According to DFT-r2SCAN, Al₇Ir₅Y₆ (P6₃/mcm, hexagonal) has a DOS at EF of 0.46 per eV per atom. According to DFT-r2SCAN, HfMnIr2 (Pmmm) has a DOS at EF of 0.27 per eV per atom.